crystal, symmetry, system, theory, remark, result
elementary step Rh(acac)3* → Rh(acac)2* + acac* on Rh(111) with 1.3 acac nm⁻² preadsorbed, -, "1.57 nm² cell, acac: acetylacetonate", harmonic transition-state theory on r2SCAN+rVV10//rev-vdW-DF2, "the same calculation in rev-vdW-DF2 missed its lab check on clean surfaces' barriers; the energy of spin polarization is rev-vdW-DF2's; DFT didn't follow the whole path; the slab's lower magnetic state isn't used; may be too fast, as any rise to the separated fragments isn't counted; further bonds break past the saddle", log10 k_fwd (s⁻¹) at 200 °C -8.3; log10 k_fwd (s⁻¹) at 300 °C -4.3; log10 k_fwd (s⁻¹) at 400 °C -1.5
tetragonal TiSrO3, -, "point defect Ru(Ti), charge +2, spin 1, about C1 symmetry, nucleus: O with 1 Ti at 1.96 Å, 1 Ru at 1.97 Å and 2 Sr at 2.72 to 2.76 Å, 1.97 Å from the atom with the most spin", DD-PBE0 on HSE06 geometries, some of the distortion may be the host's own, ¹⁷O Fermi contact term -0.82 MHz; anisotropic part b of the ¹⁷O hyperfine interaction (A∥ = a_iso + 2b) 3.74 MHz; CQ(¹⁷O) -4.30 MHz; local spin population from Voronoi analysis 0.090 electrons
transition structure for formation of MoOClF3 and BCl2F via gas-phase ligand exchange of MoOF4 with BCl3, -, "singlet path, step 2 of 2", ωB97X-D3(BJ), -, imaginary frequency magnitude 153 cm^-1; Hirshfeld partial charge summed over the first reactant's atoms 0.12 e
GeH4 on unpassivated GaN(10-10), -, "coverage 1.01 per nm², reacted: split into GeH3 (on N) and H (on Ga), 1 Ge-H bond opened", r2SCAN+rVV10, not checked against measurements; other products may be lower, adsorption energy of the reacted state relative to the gas-phase molecule (negative if exothermic) -2.04 eV
alpha-quartz SiO2, P3221, "vacancy of Si next to interstitial H, in its lowest form at each charge", DFT-r2SCAN, the supercell may bias an open shell's anisotropy; depends on the cell's size; not checked against measurements, "lowest eigenvalue of the elastic dipole tensor in charge state +1, with the Fermi level at the VBM (positive for lattice expansion) -22.5 eV; intermediate principal component of the defect elastic dipole in charge state +1, Fermi energy at the valence-band maximum, positive for a defect that expands the host 4.1 eV; elastic dipole tensor, max. principal value (q = +1, EF at VBM, > 0 for expansion) 15.2 eV"
the aqueous equilibrium [MoO(OH)3(H2O)] + C2H4O2 ⇌ [MoO(C2H3O2)(OH)2(H2O)2], -, "ligand, in any protonation state: acetate", ωB97M-V/SMD//B3LYP-D4 with 12 explicit outer waters, "not checked against measurements, and ωB97M-V/SMD's mean absolute error on binding constants is 2.5 log units", base-10 logarithm of the equilibrium constant at 25 °C 3.7; standard reaction Gibbs energy at 25 °C -21.1 kJ mol⁻¹
alpha-Ga2O3, R-3c, "point defect Cu(Ga), neutral, 2 unpaired electrons", DFT-r2SCAN, -, minimum principal value of the onsite force-constant tensor Φii of the copper atom 16.7 eV/Å²; intermediate principal on-site spring constant k_mid of copper 18.9 eV/Å²; maximum principal value of the onsite force-constant tensor Φii of the copper atom 18.9 eV/Å²
equilibrium between [La(H2O)9]³⁺ + C2H4O7P2⁴⁻ and [La(C2H4O7P2)(H2O)5]⁻ + 4 H2O in water, -, "ligand, in any protonation state: 1-hydroxyethane-1,1-diphosphonate", r2SCAN-D4/SMD//B3LYP-D4 with 12 explicit outer waters, the same calculation in ωB97M-V/SMD missed its lab check; the method's mean absolute error on like measurements is 2.9 log units, log₁₀ K_bind (25 °C) 16.3
interstitial H in amorphous In-Sb oxide (In:Sb = 5:1), -, "charge +1, as a hydroxyl whose O is bonded to Sb at 2.08 Å, In at 2.33 Å, with the next O 1.9 Å from H", DFT-r2SCAN, a learned potential made the glass; this method's wavenumbers just missed their lab check, ν_O-H (harmonic) 3299 cm^-1; interatomic distance of the O–H bond 0.989 angstrom; net Bader charge of H 0.61 e
"surface reaction Hf(NH3)Br_ads → Hf(NH3)_ads + Br_ads on HfN(100), Hf/N termination", -, -, r2SCAN+rVV10//rev-vdW-DF2, the same calculation in rev-vdW-DF2 missed its lab check; the top lies below the separated reactants or products, "ETS − EIS, with the adsorbed reactant as initial state 0.49 eV"
hexagonal La2O3, P-3m1, "(N(O) + Si(La)) complex, in its lowest form at each charge", DFT-r2SCAN, not checked against measurements, "lowest eigenvalue of the elastic dipole tensor in charge state +2, with the Fermi level at the VBM (positive for lattice expansion) -14.5 eV; intermediate principal component of the defect elastic dipole in charge state +2, Fermi energy at the valence-band maximum, positive for a defect that expands the host -6.3 eV; elastic dipole tensor, max. principal value (q = +2, EF at VBM, > 0 for expansion) 3.7 eV"
a-InZnO (In:Zn = 1:2), -, "O atom (bonded to 2 In and 2 Zn; 3.38 Å from the defect) at an O vacancy with one H 2.5 Å away (charge -1; as H on metal; the missing O was bonded to 1 In and 3 Zn; the metals nearest to the vacant site are In at 1.6 Å, Zn at 1.8 Å, Zn at 1.8 Å, Zn at 2.1 Å and In at 3.4 Å)", DFT-r2SCAN, "such values missed their lab check; a learned potential made the glass; it may ionize in a larger cell; metals trap two of the electrons, and in HSE06 such forms are almost never as stable as charge +1", NQCC C_Q for ¹⁷O -3.45 MHz; quadrupolar asymmetry 0.88
a-InZnO (In:Zn = 2:1), -, "O atom (bonded to 4 In; 2.48 Å from the defect) at interstitial H (charge -1; as H on metal; nearest metals In at 1.7 Å, Zn at 1.8 Å, In at 2.1 Å, In at 3.3 Å and In at 3.4 Å)", HSE06 on r2SCAN geometries, such values missed their lab check; a learned potential made the glass; usually not the lowest form at this charge, NQCC C_Q for ¹⁷O -1.79 MHz
Zn on Si's site near the interface of amorphous SiO2 on amorphous InGaZnO4, -, "2.3 Å into the amorphous SiO2 from interface 1, at a site bonded to 4 O", DFT-HSE06, one site in one model; includes a wider rearrangement of the stack; involves a charge at which the stack's own anions bond to each other; not converged with the cell's size; this method missed its lab check, (+2/+1) charge transition level above the VBM of amorphous InGaZnO4 0.90 eV; depth of the (+2/+1) defect level below the conduction band edge of amorphous InGaZnO4 1.73 eV; (+2/+1) charge transition level above the VBM of amorphous SiO2 1.43 eV; depth of the (+2/+1) defect level below the conduction band edge of amorphous SiO2 6.04 eV; (+1/0) charge transition level above the VBM of amorphous InGaZnO4 1.39 eV; depth of the (+1/0) defect level below the conduction band edge of amorphous InGaZnO4 1.23 eV
initially unpassivated ZrN(100) with fluorine adsorbed to an areal density of 14.3 atoms/nm², -, "reaction HF(g) → F(surface) + 1/2 H2(g), 0.84 nm² cell", RPBE//r2SCAN+rVV10, "not checked against measurements; a rebuilt layer, which a real surface needn't reach; the slab may be too thin", average reaction energy from zero to this coverage -1.43 eV
a-InZnO (In:Zn = 1:1), -, "O atom (bonded to 2 In and 2 Zn; 3.90 Å from the defect) at interstitial H (charge +1; as a hydroxyl; nearest metals Zn at 2.5 Å, Zn at 2.5 Å, In at 2.6 Å, Zn at 2.9 Å and Zn at 2.9 Å)", LAK on r2SCAN geometries, such values missed their lab check; a learned potential made the glass, NQCC C_Q for ¹⁷O -1.45 MHz